First-principles data

K₂SrSn₄ (P2₁/m)
functional: r2SCAN meta-GGA
density: 4.00 g/cm³
cohesive energy: 2.82 eV/atom

MgAg₂In (Fm-3m)
functional: r2SCAN meta-GGA
density: 7.87 g/cm³
energy above competing phases: -9 meV/atom
cohesive energy: 2.62 eV/atom
states at Fermi level: 0.20 per eV per atom